Computed values

crystal & symmetry & system & method & maximum phase-matched effective nonlinear coefficient at 1064 nm [pm/V] & squared phase-matched non-linear coefficient over refractive index cubed at 1064 nm [pm²/V²] & Kurtz–Perry effective NLO coefficient d$_{KP}$ at a fundamental wavelength of 1064 nm [pm/V] & maximum SHG coefficient d for parallel pump and harmonic polarizations at 1064 nm [pm/V] \\
\hline
Li$_5$Ti$_3$Ge$_2$B$_5$O$_{20}$ & C2 & wavelength: 1064 & at 1064 nm, r²SCAN carried to HSE06's gap by Miller's rule & 0.00 & 0.00 & 3.31 & 4.53 \\
Y$_2$(CO$_3$)$_2$(SO$_4$) & C2 & wavelength: 1064 & at 1064 nm, r²SCAN carried to HSE06's gap by Miller's rule & 2.94 & 2.13 & 2.15 & 3.27 \\
ZnTiWO$_6$ & R3 & wavelength: 1064 & at 1064 nm, r²SCAN carried to HSE06's gap by Miller's rule & 11.93 & 12.34 & 15.52 & 22.48 \\
Li$_2$WO$_3$(TeO$_3$) & R3 & wavelength: 1064 & at 1064 nm, r²SCAN carried to HSE06's gap by Miller's rule & 3.61 & 1.65 & 6.98 & 10.70 \\
NaLiV$_2$O$_6$ & R3 & wavelength: 1064 & at 1064 nm, r²SCAN carried to HSE06's gap by Miller's rule & 11.10 & 11.05 & 16.71 & 21.53 \\
RbTaO$_2$(OH)$_2$ & P31m & wavelength: 1064 & at 1064 nm, r²SCAN carried to HSE06's gap by Miller's rule & 0.46 & 0.04 & 3.64 & 7.11 \\
Li$_2$BaGeO$_4$ & I$\bar{4}$2m & wavelength: 1064 & at 1064 nm, r²SCAN carried to HSE06's gap by Miller's rule & 0.00 & 0.00 & 1.05 & 1.44 \\
Sc$_4$O$_4$(OH)$_3$F & Cm & wavelength: 1064 & at 1064 nm, r²SCAN carried to HSE06's gap by Miller's rule & 4.04 & 2.48 & 2.92 & 4.37 \\